Calculated properties

| formula | symmetry | functional | result |
|---|---|---|---|
| orthorhombic AcPuO₅ | Immm | r²SCAN shifted to the HSE06 gap | onset of direct absorption at 1 per μm 3.16 eV; calculated onset above band gap 0.21 eV; onset of direct absorption at 10 per μm 3.28 eV; direct absorption at 589 nm 0.00 per μm; efficiency of an ideal solar cell 0.5 μm thick by direct absorption 3.0 % |
| orthorhombic Zr₂TiAu | Ama2 | DFT-r2SCAN | formation energy -0.35 eV/atom |
| Sr2MnCu3Ge4 | P-4m2 | DFT-r2SCAN | log moment slope with log volume 0.59; hydrostatic bulk modulus 75.0 GPa |
| orthorhombic ordered W₀.₁₈₇₅Mo₀.₈₁₂₅ | Amm2 | DFT-r2SCAN | reflectance (450 nm) 60 %; reflectance (550 nm) 58 %; reflectance (633 nm) 59 %; reflectance (650 nm) 59 % |
| monoclinic Ca₂Pt₂Ge | C2/c | DFT-r2SCAN | bulk modulus 85 GPa |
| orthorhombic Fe₂CoSnC | Cmmm | DFT-r2SCAN | shear modulus 83.8 GPa; Young's modulus 216 GPa; Poisson ratio 0.29; density 8.49 g/cm³; hydrostatic bulk modulus 171 GPa; universal anisotropy index 0.31 |
| tetragonal ZrV₂Al₄ | I4/mmm | DFT-r2SCAN | field gradient Vzz (Zr) 3.30 ×10²¹ V/m²; field gradient's asymmetry (Zr) 0.00; quadrupole coupling size (Zr) 14.0 MHz; highest NQR line (Zr) 4.21 MHz; field gradient Vzz (V) -5.58 ×10²¹ V/m²; field gradient's asymmetry (V) 0.00 |
| monoclinic Fr₂SiS₄ | C2/m | r²SCAN with spin–orbit coupling | r2SCAN gap with the coupling 2.98 eV |